Simulation summary

transition-state theory on ωB97M-V//r2SCAN+rVV10 predicts that the reaction N-H* + HfCl4 → N-HfCl3* + HCl on aminated (001) surface of monoclinic HfO2 with bridging NH2 and OH densities of 3.8 and 3.8 nm⁻², respectively (supercell area 1.06 nm², p_gas = 10 Pa) (remark: r2SCAN+rVV10 missed its lab check on sticking probabilities; the slab has a lower form; with estimated vibrations) has a log10(r_net / s⁻¹) per site at 150 °C, competing reactions neglected of -4.1, a log10(r_net / s⁻¹) per site at 250 °C, competing reactions neglected of -0.9, a log10(r_net / s⁻¹) per site at 350 °C, competing reactions neglected of 1.2 and a log10(r_net / s⁻¹) per site at 450 °C, competing reactions neglected of 2.8. r2SCAN+rVV10 gives bis(ethylcyclopentadienyl)ruthenium adsorbed on a full inhibitor layer of (3-aminopropyl)triethoxysilane (bound by APTES + H* → SiC7H18NO2* + C2H6O; 0.7 per nm²) on methylated a-SiO2 representing SiOCH, with surface densities of 2.8 nm⁻² for Si-CH3 and 1.4 nm⁻² for OH (surface cell area 1.45 nm²) (remark: not checked against measurements; one patch of a glass that a learned potential made; the slab may have a lower form) a molecular adsorption energy, E(surface + molecule) − E(surface) − E(molecule) of -0.81 eV. transition-state theory on optB88-vdW//r2SCAN+rVV10 gives the reaction [C6H4N3]* + Ru(tmm)(CO)3 → [C6H4N3]Ru(tmm)(CO)2* + CO (Ru(tmm)(CO)3 = tricarbonyl(trimethylenemethane)ruthenium) at a full inhibitor layer of benzotriazole (bound by benzotriazole → C6H4N3* + ½ H2; 4.7 per nm²) on clean Cu(111) surface (supercell area 1.48 nm², p_gas = 10 Pa) (remark: not checked against measurements; from a constrained structure, not a true saddle; with estimated vibrations) a log10(k/s⁻¹) from the adsorbed state at 250 °C of -26.2. transition-state theory on r2SCAN+rVV10 gives Si(NCO)4 adsorbed on a full inhibitor layer of (dimethylamino)trimethylsilane (bound by SiMe3(NMe2) → SiC5H14N* + ½ H2; 1.9 per nm²), less one molecule per cell, on clean Ru(0001) surface (supercell area 1.57 nm², p_gas = 10 Pa) (remark: not checked against measurements; with estimated vibrations) a log10 of the equilibrium fractional coverage by the intact molecule at 250 °C, ignoring reactions of 0.0. r2SCAN+rVV10 predicts that the reaction MoO2(acac)2 → C10H13MoO6* + H* (by C-H scission, on the surface's metal atoms; MoO2(acac)2 = bis(acetylacetonato)dioxomolybdenum) at a full inhibitor layer of aniline (bound by aniline → C6H6N* + ½ H2; 4.5 per nm²) on bare TiN(100) slab (surface cell area 1.78 nm²) (remark: not checked against measurements; from a constrained structure, not a true saddle; its electronic state is in doubt) has an energy of the transition state with respect to the separated reactants of 2.94 eV, an activation barrier relative to the adsorbed state of 3.63 eV and an ETS(inhibited) − ETS(uninhibited), each at its best site of 7.27 eV. transition-state theory on HSE06-D3(BJ)//r2SCAN+rVV10 predicts that H2 adsorbed on amorphous Ta2O5 with 4.7 OH nm⁻² after the reaction O-H* + MoO2Br2 → O-MoO2Br* + HBr (supercell area 1.27 nm², p_gas = 10 Pa) (remark: not checked against measurements; one patch of a glass that a learned potential made; the precursor's own reaction is doubtful; the reference surface relaxed to a lower form; the slab has a lower form) has a log10 of the equilibrium fractional coverage by the intact molecule at 250 °C, ignoring reactions of -6.8. r2SCAN+rVV10 gives the reaction MoF6 → MoF5* + F* on Mo(110) + (2×1)-O(3-fold hollow) at θ = 1/2 (surface cell area 1.12 nm²) (remark: this method missed its lab check on barriers; from a constrained structure, not a true saddle; includes a rearrangement of the surface; its electronic state is in doubt) an activation barrier relative to the adsorbed state of 0.68 eV. r2SCAN+rVV10 gives the reaction C3H9Si* + H2O → C3H10OSi + H* at a full inhibitor layer of (dimethylamino)trimethylsilane (bound by SiMe3(NMe2) + H* → SiC3H9* + C2H7N; 2.8 per nm²) on wz-CoO(0001) with 5.7 bridging OH nm⁻², as a model of the native oxide on cobalt (surface cell area 1.40 nm²) (remark: this method missed its lab check on layers' densities and losses; a higher saddle may lie on the way; a lower path may exist; the saddle covers only part of the step) an energy of the transition state with respect to the separated reactants of 0.81 eV. transition-state theory on ωB97M-V//r2SCAN+rVV10 predicts that the reaction Ru(EtCp)2 → Ru(EtCp)* + EtCp* (Ru(EtCp)2 = bis(ethylcyclopentadienyl)ruthenium) at a full inhibitor layer of aniline (bound by aniline → C6H6N* + H*; 2.7 per nm²), less one molecule per cell, on Al2O3 (amorphous, bare surface) (supercell area 1.11 nm², p_gas = 10 Pa) (remark: not checked against measurements; an unconfirmed saddle; crowded by its periodic images; one patch of a glass that a learned potential made; with estimated vibrations) has a log10(k/s⁻¹) from the adsorbed state at 250 °C of -28.2. transition-state theory on optB88-vdW//r2SCAN+rVV10 predicts that HfI4 adsorbed on a full inhibitor layer of pyridine (bound by pyridine → C5H4N* + ½ H2; 4.7 per nm²), less one molecule per cell, on clean W(110) surface (supercell area 1.48 nm², p_gas = 10 Pa) (remark: not checked against measurements; it binds more strongly between the inhibitors; with estimated vibrations) has a log10 of the equilibrium fractional coverage by the intact molecule at 250 °C, ignoring reactions of -5.7. r2SCAN+rVV10 gives the reaction HfCp(OMe)3 → Hf(OMe)3* + C5H5* (HfCp(OMe)3 = (cyclopentadienyl)trimethoxohafnium) on disordered RuO2 layer on Ru(0001), with 3.8 OH per nm² (a model of ruthenium's native oxide) (1.57 nm² cell) (remark: this method missed its lab check on barriers; a lower path may exist; includes a change of the surface's moments; includes a rearrangement of the surface; one patch of a glass that a learned potential made) an activation barrier relative to the adsorbed state of 1.61 eV. transition-state theory on r2SCAN+rVV10 predicts that bis(acetylacetonato)dioxomolybdenum adsorbed on Si(100) (2×1) reconstructed surface with every dimer atom capped by one H (surface cell area 2.36 nm²) (remark: not checked against measurements) has an Ea(molecular desorption, 250 °C) in the Arrhenius rate law of 0.68 eV, a log₁₀ of the Arrhenius prefactor for desorption of the intact molecule, in s⁻¹, at 250 °C of 17.8, a decadic logarithm of the molecular desorption rate constant in s⁻¹ at 150 °C of 9.7, a decadic logarithm of the molecular desorption rate constant in s⁻¹ at 250 °C of 11.3, a decadic logarithm of the molecular desorption rate constant in s⁻¹ at 350 °C of 12.3 and a decadic logarithm of the molecular desorption rate constant in s⁻¹ at 450 °C of 13.0.